Simulation summary

compound, symmetry, theory, result
TaNbSe3, P21/m, r2SCAN meta-GGA, ε2^inter(3 eV) 10; ε2^inter(5 eV) 11
Ta2VMo6, C2/m, r2SCAN meta-GGA, ε2^inter(3 eV) 22; ε2^inter(5 eV) 18
AuCd3, P63cm, r2SCAN meta-GGA, ε2^inter(3 eV) 7.1; ε2^inter(5 eV) 1.8
Y2Zn2Te, R-3m, r2SCAN meta-GGA, ε2^inter(0.5 eV) 45; ε2^inter(0.75 eV) 35; ε2^inter(1 eV) 24; ε2^inter(1.25 eV) 20; ε2^inter(1.5 eV) 15; ε2^inter(2 eV) 6.3
V2Rh5Pt5, C2/m, r2SCAN meta-GGA, ε2^inter(0.5 eV) 158; ε2^inter(0.75 eV) 108; ε2^inter(1 eV) 98; ε2^inter(1.25 eV) 83; ε2^inter(1.5 eV) 71; ε2^inter(2 eV) 43
HoCo2Si2, I4/mmm, r2SCAN meta-GGA, ε2^inter(3 eV) 12; ε2^inter(5 eV) 7.1
Cu3AgAl2, C2/c, r2SCAN meta-GGA, ε2^inter(3 eV) 11; ε2^inter(5 eV) 6.7
TiRuRhPt, Pmmm, r2SCAN meta-GGA, ε2^inter(3 eV) 28; ε2^inter(5 eV) 6.9